Simulation summary

[r²SCAN] Mo3Nb (R-3m, no. 166), (0001) surface, 4.6 Å slab: E_surf = 3.1 J/m^2